## bulk SiGe (F-43m) in which 1.56% of the silicon sites are occupied by manganese (impurity density 3.7×10²⁰ cm⁻³), ordered alloy, periodically repeated neutral dopants, lattice constants fixed at the undoped r2SCAN values, no SOC
LAK on r²SCAN geometries results
remark: not checked against measurements; the valence band edge is ill-defined
theoretical lowest majority-spin in-gap impurity band centre, E − E_VBM: 0.08 eV
theoretical onset of the lowest majority-spin impurity band in the gap relative to E_VBM: -0.10 eV
theoretical majority-spin lowest impurity band in the gap, top above the valence band maximum: 0.61 eV
occupation of the lowest in-gap majority-spin impurity band: 95 %
Mn weight of the lowest majority-spin impurity band in the band gap: 26 %
manganese-neighbour weight of the lowest majority-spin impurity band in the gap: 33 %

## 4H-SiC:Be (P63mc, [Be] = 3.0×10²¹ cm⁻³, 6.25% of C sites), uncharged dopants in a regular array, each on a quasi-cubic site next to 4 silicon atoms, r2SCAN lattice as before doping, 3m symmetry at the dopant, SOC ignored
LAK on r²SCAN geometries results
remark: not checked against measurements; another form is close in energy, and other methods may prefer it; the valence band edge is ill-defined
theoretical lowest majority-spin in-gap impurity band centre, E − E_VBM: 0.12 eV
theoretical onset of the lowest majority-spin impurity band in the gap relative to E_VBM: -0.67 eV
theoretical majority-spin lowest impurity band in the gap, top above the valence band maximum: 0.93 eV
occupation of the lowest in-gap majority-spin impurity band: 100 %
Be weight of the lowest majority-spin impurity band in the band gap: 25 %
beryllium-neighbour weight of the lowest majority-spin impurity band in the gap: 33 %

## heavily carbon-doped AlN (P63mc, 6.25% of the aluminum replaced, 3.0×10²¹ dopant atoms/cm³), neutral dopant superlattice, lattice fixed at the undoped r2SCAN value, C_s site, without SOC
TASK on r²SCAN geometries results
remark: not checked against measurements
theoretical lowest majority-spin in-gap impurity band centre, E − E_VBM: 0.54 eV
theoretical onset of the lowest majority-spin impurity band in the gap relative to E_VBM: 0.19 eV
theoretical majority-spin lowest impurity band in the gap, top above the valence band maximum: 0.72 eV
occupation of the lowest in-gap majority-spin impurity band: 100 %
C weight of the lowest majority-spin impurity band in the band gap: 2 %
carbon-neighbour weight of the lowest majority-spin impurity band in the gap: 66 %

## O-doped GaAlAs2 (P-4m2, 1.4×10²¹ cm⁻³, 6.25% of As sites substituted), ordered alloy, periodic array of neutral dopants, at the undoped r2SCAN lattice, site symmetry mm2, no spin-orbit coupling
TASK on r²SCAN geometries results
remark: not checked against measurements; another form is close in energy, and other methods may prefer it
theoretical lowest majority-spin in-gap impurity band centre, E − E_VBM: 1.00 eV
theoretical onset of the lowest majority-spin impurity band in the gap relative to E_VBM: 0.67 eV
theoretical majority-spin lowest impurity band in the gap, top above the valence band maximum: 1.10 eV
occupation of the lowest in-gap majority-spin impurity band: 100 %
O weight of the lowest majority-spin impurity band in the band gap: 8 %
oxygen-neighbour weight of the lowest majority-spin impurity band in the gap: 43 %

## C-doped InAlP2 (P-4m2, 3.12% of In sites substituted, 3.4×10²⁰ cm⁻³), ordered alloy host, neutral dopants in a periodic supercell, lattice fixed at undoped r2SCAN values, C_s site, without spin-orbit coupling
LAK on r²SCAN geometries results
remark: not checked against measurements; another form is close in energy, and other methods may prefer it
theoretical lowest majority-spin in-gap impurity band centre, E − E_VBM: 0.40 eV
theoretical onset of the lowest majority-spin impurity band in the gap relative to E_VBM: 0.33 eV
theoretical majority-spin lowest impurity band in the gap, top above the valence band maximum: 0.44 eV
occupation of the lowest in-gap majority-spin impurity band: 100 %
C weight of the lowest majority-spin impurity band in the band gap: 31 %
carbon-neighbour weight of the lowest majority-spin impurity band in the gap: 32 %